Mg(H2PO4)2·4H2O (P-1) by r2SCAN+rVV10 => electric field gradient V_zz at Mg 0.53 ×10²¹ V/m², asymmetry parameter of the electric field gradient at Mg 0.24, modulus of the magnesium nuclear quadrupole coupling e²Qq/h 2.55 MHz, position of the highest-frequency peak in the magnesium NQR spectrum 0.755 MHz
YMnO3 (P2_1/m) by r2SCAN+U => electric field gradient V_zz at Y 6.28 ×10²¹ V/m², asymmetry parameter of the electric field gradient at Y 0.02, electric field gradient V_zz at Mn 4.64 ×10²¹ V/m², asymmetry parameter of the electric field gradient at Mn 0.94, modulus of the manganese nuclear quadrupole coupling e²Qq/h 37.1 MHz, position of the highest-frequency peak in the manganese NQR spectrum 9.90 MHz
Ni3Pt4Zn (I4/mmm) by DFT (r2SCAN) => electric field gradient V_zz at Zn -1.61 ×10²¹ V/m², asymmetry parameter of the electric field gradient at Zn 0.00, modulus of the zinc nuclear quadrupole coupling e²Qq/h 4.75 MHz, position of the highest-frequency peak in the zinc NQR spectrum 1.43 MHz
La4ReBr5 (C2/m) by r2SCAN+rVV10 => electric field gradient V_zz at Re 50.1 ×10²¹ V/m², asymmetry parameter of the electric field gradient at Re 0.80, modulus of the rhenium nuclear quadrupole coupling e²Qq/h 2349 MHz, position of the highest-frequency peak in the rhenium NQR spectrum 642 MHz